DFT results

- Al3NP2 (space group P3m1): PBEsol K_0 102 GPa
- KPbCl₃ (space group Pm3̄m): optB88-vdW K_0 25 GPa
- LiTiC₂O₆ (space group R32): PET-OMat-S (machine-learned potential) K_0 66 GPa
- TaSbO₅ (space group C2/m): SevenNet-l3i5 (machine-learned potential) K_0 186 GPa
- Ca₂TiRuO₆ (space group P4/mmm): PET-OMat-S (machine-learned potential) K_0 174 GPa
- Sc₃AlGaN₅ (space group Cm): PET-OMat-S (machine-learned potential) K_0 190 GPa
- Sr₄As₂O (space group I4/mmm): LDA K_0 57 GPa
- Si₃Ge₂Sn (space group Imm2): GFN1-xTB (tight binding) K_0 75 GPa
- HfWO₅ (space group Pc): PET-MAD-S 1.6 (machine-learned potential) K_0 96 GPa
- ZrPtGe (space group F4̄3m): PW91 K_0 144 GPa
- Sn₂Bi₂Se₅ (space group Cm): PET-OMat-S (machine-learned potential) K_0 31 GPa
- ScSbSTe₂ (space group Cm): PET-OMAD-S (machine-learned potential) K_0 23 GPa
- alpha-vanadia (space group Pmmn): PET-OMAD-S (machine-learned potential) K_0 49 GPa [expt.: bulk modulus 50 GPa]
- Cu2GeHfO4 (space group P-3m1): MACE-MPA-0 (machine-learned potential) K_0 130 GPa
- ZrSnS₃Se (space group P3m1): rVV10 K_0 36 GPa
- elemental selenium (Se) (space group P3₁21): PBE (remark: doubtful: it relaxed to a cell whose proportions differ from the given one's by over 8%) K_0 10 GPa [expt.: bulk modulus 9.1 GPa (hexagonal, 298 K)]
- CsRbCl₂ (space group R3̄m): PBE+D3 K_0 12 GPa
- Mn2FeNi3 (space group Pmmm): PET-OMat-S (machine-learned potential) K_0 138 GPa
- SiGe (space group P6₃/mmc): MACE-MPA-0 (machine-learned potential) K_0 77 GPa
- Cd₂Hg₂STe₃ (space group Pm): Stillinger-Weber (force field) K_0 48 GPa
- BiTiO3 (space group Pm-3m): PBEsol K_0 194 GPa
- ScAgF₄ (space group R3̄m): PET-MAD-S 1.6+D3(BJ) (machine-learned potential) K_0 89 GPa
- indium(III) antimonide (InSb): PBE+D3(BJ) K_0 42 GPa [expt.: bulk modulus 47 GPa (zincblende)]
- VHI (space group P6₃/mmc): PET-OMat-S (machine-learned potential) K_0 39 GPa